formula	case	theory	remark	result
a-SiO₂ (4.1 OH/nm²)	band of the Si-O stretch of O bonded to Mo and Si (mixed with the Si-O stretch of OH bonded to Si; 2 modes per cell) at the reacting site after the step O-H* + (O)2MoCl3* → (O)3MoCl2* + HCl (earlier: MoCl5 binds at O-H and loses Cl as HCl, then the grafted group loses Cl as HCl to another O-H), slab model with a cell area of 1.5 nm²	rev-vdW-DF2	such values missed their lab check in r2SCAN+rVV10; one small patch, and a learned potential made the glass; the product may have lower forms	mean harmonic wavenumber weighted by IR intensity 912 cm⁻¹
monoclinic hafnia	complex of an O vacancy and an O vacancy, 3-fold Hf-coordinated O site (mean distance 2.08 Å) and 3-fold Hf-coordinated O site (mean distance 2.08 Å), total magnetic moment 1 μB for q = +3 and 0 μB for q = +2	hybrid DFT (HSE06)	the pair isn't bound at some charges; such values missed their lab check	Franck–Condon energy E_FC in final charge state +3, from the ground-state geometry of initial charge state +2 0.88 eV; Huang-Rhys parameter for charge state +3, from the relaxed geometry of charge state +2 31; effective phonon frequency ħΩ for charge state +3 in the +3/+2 configuration coordinate diagram 22 meV; Franck–Condon energy E_FC in final charge state +2, from the ground-state geometry of initial charge state +3 1.01 eV; Huang-Rhys parameter for charge state +2, from the relaxed geometry of charge state +3 35; effective phonon frequency ħΩ for charge state +2 in the +3/+2 configuration coordinate diagram 23 meV